cubic Y4Rh3 (I-43d)
functional: r2SCAN
magnetic moment: 0.00 μB/atom

PbBiO2Cl (Cmcm)
functional: r2SCAN
shear modulus: 24 GPa
Young's modulus: 62 GPa

monoclinic Pb2As2O7 (C2/m)
functional: G0W0 with spin-orbit coupling
calculated band gap: 4.22 eV

Ta2Ir2GeSi (P-4m2)
functional: r2SCAN
density: 13.36 g/cm³
energy above competing phases: 20 meV/atom
cohesive energy: 7.19 eV/atom

VGaAl2 (I-4m2)
functional: r²SCAN+rVV10
density: 5.11 g/cm³
energy above competing phases: 8 meV/atom
cohesive energy: 4.17 eV/atom
states at Fermi level: 0.17 per eV per atom

hexagonal LiMgB3C3 (P6322)
functional: r²SCAN+rVV10
bulk modulus: 168 GPa

rhombohedral Nb14Pd7Mo8Se8S32 (R3m)
functional: r2SCAN
volume: 18.7 Å³/atom

tetragonal LaNd3Ag4Cl16 (P-4), (100) facet
functional: r²SCAN+rVV10
surface energy: 0.36 J/m2

triclinic Al2Ge5O13 (P-1)
functional: r²SCAN+rVV10
bulk modulus: 250 GPa

CuIr2O6 (P321), (10-10) surface
functional: RPBE
adsorption energy of O by RPBE: 2.18 eV
adsorption energy of OH by RPBE: 0.48 eV
adsorption energy of O less that of OH by RPBE: 1.69 eV

cubic BeSc2Se4 (Fd-3m)
functional: r2SCAN
volume: 21.9 Å³/atom

monoclinic LiCa3AlAs2S2 (P21/c)
functional: r²SCAN+rVV10
volume: 21.8 Å³/atom

YScRu2 (Fm-3m), (110) surface
functional: r2SCAN
work function: 3.85 eV

monoclinic AgZnGaTe3 (Cm)
functional: HSE06
calculated least direct gap: 0.98 eV
calculated band gap with spin-orbit coupling: 0.83 eV

tetragonal Ba4La2Cu5TaO14 (P4/mbm), (101) facet
functional: r2SCAN
work function: 4.10 eV

triclinic BaBiO3 (P-1)
functional: HSE06
calculated band gap: 1.10 eV

tetragonal Ba7BiCu4Ir4O24 (P-4)
functional: r²SCAN+U
magnetic moment: 0.00 μB/atom

Pt3PbSn5 (C2/c)
functional: r2SCAN
volume: 23.2 Å³/atom

monoclinic Ag18AuHg3In6 (C2/m), (001) facet
functional: RPBE
remark: relaxed again to a c axis 12% longer than its try's
adsorption energy of S by RPBE: 0.62 eV

rhombohedral AlTiPN4 (R3), start: r²SCAN
functional: GW (G0W0 from r²SCAN)
calculated band gap: 3.62 eV

Nb4Co3NiSn4 (P-43m), (221) surface, no spin
functional: r2SCAN
surface energy: 1.98 J/m2

trigonal SrLuMgGa2S6F (P312), (2-1-12) facet
functional: r²SCAN+rVV10
remark: perhaps lowered by a distortion
surface energy: 0.58 J/m2

monoclinic CoTe3 (P21/c)
functional: r²SCAN+rVV10
formation energy: -0.09 eV/atom

hexagonal Li3N (P63/m), (10-10) facet
functional: r2SCAN
work function: 2.19 eV